First-principles data

| Crystal | System | Functional | Remark | Core-level Ir 4f7/2 binding energy (from the Fermi level, calibrated to one measured line) [eV] | Core-level Ir 4f7/2 binding-energy shift (relative to the substrate's own line) [eV] | Initial-state part of the Ir 4f7/2 shift (relative to the substrate's own line) [eV] | Final-state (screening) part of the Ir 4f7/2 shift (relative to the substrate's own line) [eV] |
|---|---|---|---|---|---|---|---|
| Ir(111) with a quarter monolayer of O adsorbed at fcc hollows in a (2×2) pattern | surface Ir atom (bonded to O and 9 Ir, and to Zr of the adsorbate; 1.2 Å below the adsorbate-free surface's top heavy atom) beside intact adsorbed ZrCl4, coverage 0.98 per nm² | r²SCAN ΔSCF on r²SCAN+rVV10 geometries | its lab check passed, but had no case like this | 60.65 | -0.16 | -0.30 | 0.14 |